ZrCoSi (space group Pnma) (+3% biaxial strain in the (100) plane, other dimensions held) was studied in DFT-r2SCAN, where its mean distance to the nearest neighbour equals 2.479 Å, its shortest distance from Co to its first shell of neighbours equals 2.331 Å and its longest distance from Co to its first shell of neighbours equals 2.584 Å. Within DFT-r2SCAN, the sodium silver gold selenide Na<sub>2</sub>AgAuSe<sub>2</sub> (space group P-6m2) (on the lattice of Na2AgAuTe2) is found to have a mean distance to the nearest neighbour of 2.950 Å and a mean distance from the Se site to its 3 nearest neighbours of 2.715 Å. Within DFT-r2SCAN, Al<sub>3</sub>Ga<sub>2</sub>BAs<sub>6</sub> (space group Cm) (+2.4% biaxial strain in the (010) plane, other dimensions held) is found to have a mean distance to the nearest neighbour of 2.367 Å, a shortest distance from As to its first shell of neighbours of 2.162 Å and a longest distance from As to its first shell of neighbours of 2.605 Å. In<sub>7</sub>NAs<sub>3</sub>Bi<sub>3</sub> (space group R3m) (on the lattice of In7NAs3Sb3) was studied in DFT-r2SCAN, where its mean distance to the nearest neighbour equals 2.587 Å and its mean distance from the Bi site to its 4 nearest neighbours equals 2.816 Å. intermetallic MoRh<sub>6</sub>Ga (space group P4/mmm) (+2.4% uniaxial strain along [100], other dimensions held) was studied in DFT-r2SCAN, where its mean distance to the nearest neighbour equals 2.684 Å, its shortest distance from Rh to its first shell of neighbours equals 2.669 Å and its longest distance from Rh to its first shell of neighbours equals 2.818 Å. intermetallic Co<sub>4</sub>CuIn (space group F-43m) (spins tetrahedral) was studied in DFT-PBEsol, where its mean distance to the nearest neighbour equals 2.492 Å. Ga<sub>5</sub>C<sub>3</sub>N (space group P6<sub>3</sub>mc) (on the lattice of Al5C3N) was studied in DFT-r2SCAN, where its mean distance to the nearest neighbour equals 1.921 Å. Within r2SCAN+rVV10, hexagonal GeSb<sub>4</sub>Te<sub>7</sub> (space group P-3m1) (+4.5% shear strain between [11-20] and [1-100]) is found to have a mean distance to the nearest neighbour of 2.985 Å, a shortest distance from Sb to its first shell of neighbours of 2.971 Å and a longest distance from Sb to its first shell of neighbours of 3.184 Å.